Simulation summary

interstitial carbon at an asymmetric 64° grain boundary in hexagonal close-packed ruthenium, boundary planes (8 9̄ 1 12)/(3 2 5̄ 1̄8), ML-potential energy ranking 9 of 106 (1 = lowest energy), solute loading 0.8 atoms per nm²; PBEsol (remark: not checked against measurements); solute energy relative to that at its most favourable site in bulk Ru (negative values indicate a segregation tendency) -1.39 eV